[DFT-PBEsol] iron cobalt boride (FeCo3B4) [Cmc2_1, No. 36]: mean Co–neighbor distance (7 nearest neighbors) = 2.095 Å
[DFT-HSE06] Co3RhAs4P4 [P1]: mean Co–neighbor distance (7 nearest neighbors) = 2.343 Å